Calculated properties

1. IrBe2 [I4/mmm], spin-orbit: if heavy: Eliashberg theory (on r2SCAN's linear response, with PBEsol's spin-orbit correction) isotropic Eliashberg Tc 0.5 K, Tc (anisotropic Eliashberg, r2SCAN, any SOC correction included) 0.6 K, electron-phonon coupling parameter λel-ph 0.40, logarithmic average phonon frequency ω_log in r2SCAN, including any spin-orbit correction 27.2 meV, linear specific heat coefficient γel (r2SCAN, incl. any SOC correction) 1.95 mJ/(mol K²), clean-limit London penetration depth (r2SCAN, with any spin-orbit correction) 39 nm
2. Zr2Nb2Zn [P4/mmm]: isotropic Eliashberg theory in r2SCAN isotropic Eliashberg Tc 6.1 K
3. Li4RhAu6Si6 [Im-3m], spin-orbit: if heavy: Eliashberg theory (on r2SCAN's linear response, with PBEsol's spin-orbit correction) isotropic Eliashberg Tc 0.0 K, Tc (anisotropic Eliashberg, r2SCAN, any SOC correction included) 0.0 K, electron-phonon coupling parameter λel-ph 0.32, logarithmic average phonon frequency ω_log in r2SCAN, including any spin-orbit correction 15.0 meV, linear specific heat coefficient γel (r2SCAN, incl. any SOC correction) 11.68 mJ/(mol K²), product λ⟨ω²⟩ of EPC constant and mean square phonon frequency in r2SCAN, with any SOC correction 148 meV²
4. Zr3Al3C [Fd-3m]: isotropic Eliashberg theory in r2SCAN isotropic Eliashberg Tc 5.5 K
5. ZrNbCN [P4/nmm]: isotropic Eliashberg theory in PBEsol isotropic Eliashberg Tc 16.3 K
6. NaCl-type ScSe: isotropic Eliashberg theory in r2SCAN isotropic Eliashberg Tc 10.1 K
7. Nb5C4N [P-6m2]: isotropic Eliashberg theory in r2SCAN isotropic Eliashberg Tc 4.9 K
8. Ti4SiN2 [Cmcm]: isotropic Eliashberg theory in r2SCAN isotropic Eliashberg Tc 0.6 K
9. Y2PaRu2 [Fdd2]: isotropic Eliashberg theory in r2SCAN isotropic Eliashberg Tc 7.0 K
10. In3S4 [C2/m]: isotropic Eliashberg theory in r2SCAN isotropic Eliashberg Tc 3.0 K
11. Hf3Si [Pm-3n], spin-orbit: if heavy: Eliashberg theory (on r2SCAN's linear response, with PBEsol's spin-orbit correction) isotropic Eliashberg Tc 8.7 K, Tc (anisotropic Eliashberg, r2SCAN, any SOC correction included) 9.3 K, electron-phonon coupling parameter λel-ph 1.06, logarithmic average phonon frequency ω_log in r2SCAN, including any spin-orbit correction 11.5 meV, linear specific heat coefficient γel (r2SCAN, incl. any SOC correction) 20.85 mJ/(mol K²), clean-limit London penetration depth (r2SCAN, with any spin-orbit correction) 68 nm
12. La3Rh9SiB5 [P-6m2], spin-orbit: if heavy: isotropic Eliashberg theory in r2SCAN isotropic Eliashberg Tc 1.0 K
13. ZrNb2C3 [P63/mmc]: isotropic Eliashberg theory in r2SCAN isotropic Eliashberg Tc 5.3 K
14. ScGeTe [P4/nmm]: isotropic Eliashberg theory in r2SCAN isotropic Eliashberg Tc 4.2 K
15. Y5In2O2 [Imma]: isotropic Eliashberg theory in r2SCAN isotropic Eliashberg Tc 0.0 K
16. Sc6O5 [C2/m]: isotropic Eliashberg theory in r2SCAN isotropic Eliashberg Tc 9.1 K
17. Ti3NbN4 [I4/mmm], spin-orbit: if heavy: isotropic Eliashberg theory in r2SCAN isotropic Eliashberg Tc 22.2 K
18. Ir2Si [Fm-3m]: isotropic Eliashberg theory in r2SCAN isotropic Eliashberg Tc 1.4 K
19. alpha-Ti3SiC2: isotropic Eliashberg theory in PBEsol isotropic Eliashberg Tc 0.0 K
20. NiBeSi [F-43m]: isotropic Eliashberg theory in r2SCAN isotropic Eliashberg Tc 10.4 K
21. CaZn10In [I41/amd]: isotropic Eliashberg theory in r2SCAN isotropic Eliashberg Tc 0.0 K
22. Mo4N2H [P-3m1], spin-orbit: if heavy: isotropic Eliashberg theory in r2SCAN isotropic Eliashberg Tc 0.4 K
23. Au4Be3 [I4/mmm], spin-orbit: if heavy: Eliashberg theory (on r2SCAN's linear response, with PBEsol's spin-orbit correction) isotropic Eliashberg Tc 0.6 K, Tc (anisotropic Eliashberg, r2SCAN, any SOC correction included) 0.6 K, electron-phonon coupling parameter λel-ph 0.47, logarithmic average phonon frequency ω_log in r2SCAN, including any spin-orbit correction 12.0 meV, linear specific heat coefficient γel (r2SCAN, incl. any SOC correction) 5.13 mJ/(mol K²), clean-limit London penetration depth (r2SCAN, with any spin-orbit correction) 36 nm
24. Ca5Y2Te7 [I4/mmm], spin-orbit: if heavy: Eliashberg theory (on r2SCAN's linear response, with PBEsol's spin-orbit correction) isotropic Eliashberg Tc 2.6 K, Tc (anisotropic Eliashberg, r2SCAN, any SOC correction included) 5.6 K, electron-phonon coupling parameter λel-ph 0.78, logarithmic average phonon frequency ω_log in r2SCAN, including any spin-orbit correction 6.8 meV, linear specific heat coefficient γel (r2SCAN, incl. any SOC correction) 11.17 mJ/(mol K²), clean-limit London penetration depth (r2SCAN, with any spin-orbit correction) 107 nm